Computed values

When Bi2Ca2O7 (P-1) is calculated with PBEsol, the energy of formation is -1.6 eV per atom.